First-principles data

HSE06 on r²SCAN geometries gives a Zn atom (bonded to 4 O at 1.92 to 2.06 Å) (the lower in coupling of 2 such) in amorphous In-Ga-Zn oxide (In:Ga:Zn = 1:3:2) (defect-free, quenched sample 3) (remark: such values missed their lab check; a learned potential made the glass) a C_Q (e²qQ/h) of ⁶⁷Zn of 11.9 MHz.
r2SCAN gives an O atom (bonded to 4 Zn; 2.70 Å from the defect) at an O vacancy holding two H (charge +2; as one H on metal and a hydroxyl; the missing O was bonded to 1 Ga and 3 Zn; nearest metals Ga at 1.9 Å, Zn at 1.9 Å, Zn at 2.1 Å, Zn at 2.8 Å and Zn at 3.3 Å) in amorphous Ga-Zn oxide (Ga:Zn = 1:2) (remark: not checked against measurements; a learned potential made the glass; without the cell's charged background, about 0.2 eV higher per unit of positive charge; with the core hole its sign may differ) an O 1s XPS binding energy shift (initial-state approximation) referenced to the mean of all O sites in the defect-free film of 0.44 eV and an O 1s binding energy shift without final-state effects, relative to the same atom in the absence of the defect of 0.52 eV.
r²SCAN+rVV10 predicts that pentakis(dimethylamido)tantalum adsorbed on a full inhibitor layer of acetic acid (bound by AcOH → C2H3O2* + ½ H2; 7.4 per nm²) on W(110) (clean surface) (1.48 nm² periodic slab model) has a minimum molecule–inhibitor H–H distance of 2.14 Å, a h(Ta) of the precursor above the uppermost heavy atom of the unperturbed layer of 4.7 Å and a total Bader charge of the adsorbed molecule of 0.01 e.
r²SCAN+rVV10 gives InSe monolayer, free-standing, with one top-side Se point vacancy and one K atom (binding site reached from above the sheet) (remark: this method missed its lab check) a z (mid-plane of the sheet = 0) of 4.59 Å.
r²SCAN+rVV10 gives COS on β-Si₃N₄(0001) with surface coverages of 6.0 NH₂/nm² and 6.0 NH/nm² (intact molecule, surface coverage 0.67 nm^-2) a surface deformation energy of 0.01 eV, an E_def(adsorbate) of 0.00 eV, an adsorbate-surface interaction energy E_int at the adsorbed geometry of -0.28 eV, an adsorption energy contribution from nonlocal vdW correlation of -0.17 eV, a ΔZPVE upon adsorption of 0.01 eV and a highest normal-mode wavenumber of the adsorbate in the harmonic approximation of 2096 1/cm.
ωB97M-V with measured sublimation enthalpies and rev-vdW-DF2's formation energy of the solid predicts that the reaction 8 AlH3(N(CH3)3)(g) + TaBr5(g) → Al3Ta(s) + 5 AlH2Br(g) + 8 N(CH3)3(g) + 7 H2(g) (remark: this method missed its lab check) has an enthalpy change of the reaction at 298 K of 1.66 eV.
BEEF-vdW on rev-vdW-DF2 geometries predicts that an ordered monolayer of the carboxylic acid C13H26O2 (R-COOH → RCOO* + ½ H2, R = dodecyl) on adsorbate-free Cu(100) surface (packing density 3.94 molecules/nm², 1 per supercell) (remark: not checked against measurements) has an energy of reaction per attached molecule starting from the unfunctionalised substrate and the gas (negative if downhill) of -1.33 eV and a bare-surface work function Φ_0 of 4.73 eV.
r²SCAN+rVV10 gives one Ni adatom on free-standing monolayer 1H-MoS₂ with one Mo replaced by Nb (at the transition state for crossing the sheet) (remark: the path crosses beside the opening) an energy penalty for distorting the sheet of 2.90 eV.
DD-PBE0 on HSE06 geometries predicts that interstitial C in monoclinic zirconium oxide (space group #14) (charge +3, spin 1/2, about C1 symmetry, nucleus: Zr with 7 O at 2.02 to 2.37 Å, 4.56 Å from the atom with the most spin) (remark: this charge is never the stable one; the isotropic part lacks core polarization) has a b(⁹¹Zr) (axial hf coupling, A∥ = a + 2b) of -0.96 MHz.
B2GP-PLYP-D3(BJ)//ωB97X-D3(BJ) gives the gas-phase dissociative electron attachment e⁻ + SiMe3(Me-amd) → SiMe2(Me-amd) + CH3⁻ (Me-amd: N,N'-dimethylacetamidinato) (remark: not checked against measurements) an E_th (thermochemical, 0 K) of 3.56 eV.
r²SCAN+rVV10 predicts that CF2 adsorbed on 4H-SiC(0001), with one OH on each top Si atom (coverage 1.02 per nm², intact) (remark: not checked against measurements; an idealized termination; at best metastable, as a reacted form is lower in r2SCAN+rVV10) has a ΔE_ads (negative means binding) of -0.36 eV.
ωB97X-D3(BJ) predicts that the gas-phase reaction Al(CH3)3 + cyclo[OSiH2OSiH2] → Al(OSiH2OSiH2CH3)(CH3)2 (second reactant: a molecular model of a siloxane ring of two Si; surface modeled: silica) (remark: the new group bends back onto the metal, which a surface may not allow) has a Hirshfeld charge on Al in the product of 0.55 e and a q_Hirshfeld(Si) at the reaction site in the product of 0.46 e.
LAK on r²SCAN geometries predicts that a Zn atom (bonded to 4 O; 2.10 Å from the defect) at an O vacancy (charge 0; the missing O was bonded to 2 Ga and 1 Zn; nearest metals Ga at 1.4 Å, Ga at 1.4 Å, Zn at 2.1 Å, In at 3.1 Å and Zn at 3.2 Å) in amorphous oxide with a metal composition of In:Ga:Zn = 1:1:2 (remark: such values missed their lab check; a learned potential made the glass) has a C_Q (e²qQ/h) of ⁶⁷Zn of 15.3 MHz.
ωB97X-D3(BJ) predicts that the gas-phase abstraction Rh(acac)(cod) + OH → Rh(CH3C(O)CHC(CH2)O)(cod) + H2O (acac: acetylacetonate, cod: 1,5-cyclooctadiene) has an activation entropy at 298 K and 1 bar relative to the separated reactants on the doublet surface of -170.5 J/(mol K) and a zero-point energy of the doublet transition state relative to the separated reactants of 2.7 kJ/mol.
HSE06 ΔSCF on r²SCAN geometries gives a Zn atom (neighbours O at 1.90, 1.97, 1.99 and 2.20 Å; nearest metal Zn at 2.91 Å; 2.77 Å from the defect) at an O vacancy (charge +2; the missing O was bonded to 2 In and 1 Zn; nearest metals In at 2.0 Å, In at 2.1 Å, Zn at 2.8 Å, Zn at 3.3 Å and Zn at 3.5 Å) in a-InZnO (In:Zn = 1:1) (remark: not checked against measurements; a learned potential made the glass; without the cell's charged background, about 0.2 eV higher per unit of positive charge) a Zn 2p BE shift vs. mean Zn BE of the defect-free film of 0.29 eV.
r²SCAN with semicore states gives an O atom (bonded to 2 In and 1 Ga at 1.83 to 2.11 Å) in amorphous InGaZnO4 (defect-free, quenched sample 1) (remark: such values missed their lab check; a learned potential made the glass) a C_Q(¹⁷O) of 5.64 MHz.